According to r2SCAN meta-GGA, Al3PtY2 (space group R-3m) has a shear modulus of 62.7 GPa, a Young's modulus of 157 GPa, a Poisson ratio of 0.25, a density of 6.51 g/cm³, a hydrostatic bulk modulus of 105 GPa and a universal anisotropy index of 0.01.
At the r2SCAN meta-GGA level, Ca2AgRh3O8 (space group R3m) shows a mean Bader basin volume (Ag) of 21.4 Å³, a mean Bader basin volume (Ca) of 12.5 Å³, a mean Bader basin volume (Rh) of 11.9 Å³ and a mean Bader basin volume (O) of 12.3 Å³.
At the r2SCAN meta-GGA level, La2Ni2Sn (space group P4/mbm) shows a bulk modulus of 71 GPa.
According to r2SCAN+rVV10, Ga2MgSe2Te2 (space group P1) has a distance to the next valence band of 0.12 eV.
According to r2SCAN meta-GGA, BaK2O5Os (space group Immm) has a calculated least direct gap of 0.33 eV and a calculated band gap with spin-orbit coupling of 0.24 eV.
At the r2SCAN meta-GGA level, GaNiSc (space group C2/m) shows a permittivity at 633 nm (ε1) of -2.8 and a permittivity at 633 nm (ε2) of 19.
According to r2SCAN meta-GGA, Au8GaIn2 (space group Immm) has a states at the Fermi level of 0.28 per eV per atom.
According to r2SCAN + SOC, La4N2Te3 (space group C2/m) has a valence spin splitting of 0.00 meV, a valence spin splitting coefficient α of 0.00 eV Å, a conduction spin splitting of 0.00 meV and a conduction spin splitting coefficient α of 0.00 eV Å.
At the r2SCAN meta-GGA level, Ba2Ag (space group Pnma) shows a field gradient Vzz (Ag) of -1.91 ×10²¹ V/m² and a field gradient's asymmetry (Ag) of 0.78.
According to r2SCAN meta-GGA, Al4AuCa2Cu3 (space group P-4m2) has a nearest neighbours (Cu–Al) of 2.45 Å, a nearest neighbours (Au–Al) of 2.53 Å and a nearest neighbours (Ca–Cu) of 3.19 Å.
According to r2SCAN meta-GGA, AgLi2NpS4 (space group P2/m) has a net moment of 0.25 μB/atom.
According to r2SCAN + SOC, Ga2O3 (space group R3m) has a valence spin splitting of 0.00 meV and a conduction spin splitting of 0.00 meV.
According to r2SCAN meta-GGA, Li3DyY2S6 (space group C2/m) has a hole mass (normal to the ab plane) of 0.45 m_e, a hole mass (along a) of 2.2 m_e and a hole mass (along b) of 2.3 m_e.
According to r2SCAN+U, BaF6MnNa2 (space group R3) has an electron density of states mass of 0.35 m_e, an effective density of conduction states at 300 K of 5.1e+18 per cm³, a distance to the next conduction band of its spin of 2.59 eV, a distance to the conduction bottom of the other spin of 0.41 eV, a hole density of states mass of 23 m_e and an effective density of valence states at 300 K of 2.7e+21 per cm³.
At the r2SCAN meta-GGA level, C2CsGdO6 (space group P-1) shows an elastic constant (C44) of 27.8 GPa, an elastic constant (C55) of 30.7 GPa, an elastic constant (C66) of 20.3 GPa, an elastic constant (C14) of -8.8 GPa, an elastic constant (C15) of 4.2 GPa and an elastic constant (C16) of 1.6 GPa.
According to HSE06 hybrid DFT, Br2Cl4CuRb2 (space group I4/mmm) has a calculated least direct gap of 1.86 eV.
At the r2SCAN meta-GGA level, BaAg2ZnAl (space group Imm2) shows a unscreened plasma energy of free electrons of 4.83 eV, a least unscreened plasma energy over polarisations of 3.59 eV, a lowest plasmon of 9.11 eV, a plasmonic quality −ε1/ε2 at 633 nm of 0.91, a sunlight absorbed by an opaque piece of 32 % and a daylight through a 10 nm film of 32 %.
According to r2SCAN meta-GGA, CuNb2Si2 (space group Immm) has a volume of 14.5 Å³/atom.
According to r2SCAN meta-GGA, Au3Cu (space group I4/mmm) has a permittivity at 633 nm (ε1) of -8.8 and a permittivity at 633 nm (ε2) of 6.3.
At the r2SCAN shifted to the HSE06 gap level, glaserite-type K3O8TmV2 (remark: 4f levels left out) shows an onset of direct absorption at 1 per μm of 5.09 eV, a calculated onset above band gap of 0.11 eV, an onset of direct absorption at 10 per μm of 5.38 eV, a direct absorption at 589 nm of 0.00 per μm and an efficiency of an ideal solar cell 0.5 μm thick by direct absorption of 0.0 %.
At the r2SCAN meta-GGA level, AgGa2Y (space group Pnma) shows a resistivity times mean free path along worst axis of 200 ×10⁻¹⁶ Ω m².
According to r2SCAN meta-GGA, Pd6Sc5Y (space group Cmmm) has a volume of 18.5 Å³/atom.
At the r2SCAN+rVV10 level, CsTe2F9 (space group P-1) shows a calculated band gap of 5.11 eV.
At the r2SCAN+rVV10 level, Cu(SCN)2 (space group P-1) shows a hole mass (at 4° from the normal to the bc plane) of 1.0 m_e, a hole mass (at 4° from b) of 2.4 m_e and a hole mass (at 2° from the normal to the ab plane) of 27 m_e.
At the HSE06 hybrid DFT level, AlBi3O6 (space group Cmc21) shows a calculated band gap of 3.70 eV.
At the r2SCAN+rVV10 level, Ge(N2H6)F6·H2O (space group Pnma) shows a mean electron mass of 0.78 m_e.
According to r2SCAN meta-GGA, Ba2Ca6Sr (space group C2/m) has a magnetisation of 0.030 T and a spin polarisation at Fermi level of -9 %.
According to r2SCAN meta-GGA, Ga3Rh2Sc2 (space group C2/m) has an elastic constant (C11) of 162 GPa, an elastic constant (C12) of 102 GPa, an elastic constant (C13) of 84.5 GPa, an elastic constant (C22) of 218 GPa, an elastic constant (C23) of 112 GPa and an elastic constant (C33) of 173 GPa.
According to r2SCAN+U, Ca2O6TaTi (space group C2/m) has an elastic constant (C46) of -22.6 GPa.
According to r2SCAN+rVV10, C26H20Eu2N4O18 (space group P-1) has an other spins edge below the valence band top of 0.17 eV and an other spins edge above the conduction band bottom of 2.67 eV.
At the r2SCAN meta-GGA level, Ca2Ge3Ir4Mn (space group P-4m2) shows a shear modulus of 50.8 GPa, a Young's modulus of 136 GPa, a Poisson ratio of 0.34, a density of 10.4 g/cm³, a hydrostatic bulk modulus of 145 GPa and a universal anisotropy index of 0.15.
At the r2SCAN + SOC level, C14H8Cl2N2O4 (space group P-1) shows a valence spin splitting of 0.00 meV, a valence spin splitting coefficient α of 0.00 eV Å, a conduction spin splitting of 0.00 meV and a conduction spin splitting coefficient α of 0.00 eV Å.